First-principles data

| formula | space group | system | method | remark | result | experiment |
|---|---|---|---|---|---|---|
| Rb4IrAuC4 | P-3m1 | - | optB88-vdW | - | directionally averaged hole effective mass (harmonic mean) 0.656 m₀ | - |
| MoReS2Se2 | P-6m2 | +3.6% biaxial strain in the (0001) plane, other dimensions held | PBE+D3(BJ) | - | mean nearest-neighbor separation 2.480 Å; shortest center-to-vertex distance in the Se coordination polyhedron 2.530 Å; maximum first-shell bond length around selenium 2.530 Å | - |
| GdRuSi3 | Pm-3m | - | PBE+U | - | a-axis length 6.282 Å | - |
| ZrTiN2 | P-6m2 | -0.75% biaxial strain in the (0001) plane | DFT (PBEsol) | - | atomic volume 10.5 Å³ per atom | - |
| FePbGeTaO6 | F-43m | - | LAK | - | total magnetic moment per atom 0.50 μB/atom | - |
| VRuO4 | Cmmm | -1.2% uniaxial strain along [001] | CHGNet 0.3.0 (machine-learned potential) | doubtful: it relaxed to a cell whose proportions differ from the given one's by over 8% | strain energy per atom 0.732 meV atom⁻¹; stress along the uniaxial loading direction (positive for tension) -1.606 GPa | - |
| BaCaTi2O6 | P4/mmm | - | DFT (PBE) | - | ΔH_f -3.23 eV per atom | - |
| NiP2 | Pnnm | - | revPBE | - | ΔH_f -0.34 eV per atom | NiP2 (C2/c): formation enthalpy = -129.3 kJ/mol, or -0.4467 eV/atom (298 K, relative to white phosphorus) |
| Sn2Ge2Se3Te | Pm | - | rev-vdW-DF2 | - | directionally averaged hole effective mass (harmonic mean) 0.301 m₀ | - |
| FeNiS4 | P2/m | +1% uniaxial strain along [100], other dimensions held | DFT-LDA | - | density of states N(E) averaged over approximately E_F ± 0.2 eV 0.555 states/eV per atom; strain energy per atom 1.012 meV atom⁻¹; stress along the uniaxial loading direction (positive for tension) 2.628 GPa | - |
| SnGe2SeTe2 | P3m1 | - | DFT-LDA | - | calculated E_gap 0.28 eV | - |
| Zr3SnS8 | - | 2D sheet | HSEsol | - | calculated E_gap 0.77 eV | - |